First-principles data

According to r2SCAN, the Au3Ag3Al2(10-10) surface (P-62m) (6.3 Å film) (remark: doubtful) has a work function Φ of 4.56 eV.
At the r2SCAN level, the (110) surface of HfZrBi (I4mm) (13.2 Å film) shows a work function Φ of 3.80 eV.
At the HSE06 level, the CaNbRh2(110) surface (P4/mmm) (11.1 Å film) shows a work function Φ of 3.53 eV.
According to LDA, the AgInBi(001) surface (Immm) (11.7 Å film) has a work function Φ of 4.58 eV.
At the r²SCAN+rVV10 level, the Fe4Pt(110) surface (I4/m) (9.2 Å film) shows a work function Φ of 3.82 eV.
According to r2SCAN, the (10-10) surface of Hf6AgSb2 (P-62m) (20.0 Å film) has a work function Φ of 4.03 eV.
According to optB88-vdW, the (100) surface of Nb5SiAs2 (I4/mcm) (10.0 Å film) has a work function Φ of 4.43 eV.
At the r²SCAN+SOC level, the TaMo(100) surface (C2/m) (7.9 Å film) shows a work function Φ of 3.92 eV.